B2 TiRu, point defect Rh_Ti, substituted fraction x = 1/16 by HLE17 (remark: doubtful: the average over energy may be far from the value at the Fermi level itself, and can even change the other way) → density of states within about 0.4 eV of the Fermi level 0.582 states/eV per atom
Hf1 Mg1 Sn2 in R-3m by PET-OMAD-S (machine-learned potential) → formation energy -0.2 eV/atom
Ge1 Hf1 O8 Sn2 in Immm by TASK → median energy of the optical transitions 11.38 eV
AgCu2 in I4/mmm by MACE-MPA-0 (machine-learned potential) → formation energy 0.1 eV/atom
Pb6SnSSe6 in Cm, neutral Pb vacancy (site 4 of 6), 42-atom cell by HSEsol → computed widest gap near the Fermi level 0.572 eV, computed gap between filled and empty levels 0.000 eV
As8 Ca1 Ni2 Pd2 Sr3 in Cm by MACE-MPA-0 (machine-learned potential) → bulk modulus 68 GPa
Ag1 O3 Pd1 in Cmmm, neutral point defect Ag_Pd, supercell size: 30 atoms, reference: pure elements by HSE06 (remark: doubtful: it includes the strain energy of another functional's geometry) → formation energy 2.4 eV
Ta2WB2 in P4/mbm by PBEsol → elastic constant C33 540.0 GPa, elastic constant C44 238.8 GPa, Poisson's ratio (Hill average) 0.211, longitudinal speed of sound in a polycrystal 6.189 km/s, transverse speed of sound in a polycrystal 3.746 km/s, elastic Debye temperature 538.2 K
BeH2 in I-42d, (110) surface, 5.6 Å film by PBEsol+D3 → ionization energy 7.2 eV
Ag7 Al3 in P-1 by vdW-DF2 → density of states within about 0.4 eV of the Fermi level 0.272 states/eV per atom
Ca2 Ra1 Sb2 in P-3m1 by TASK → computed widest gap near the Fermi level 2.462 eV, computed gap between filled and empty levels 2.462 eV
Ta2O5 in Cmmm, Fe substituting for Ta, 1 in 8 by HLE17 (remark: doubtful) → computed widest gap near the Fermi level 0.633 eV; vs measured: undoped Ta2O5 (phase not stated): band gap = 3.9 eV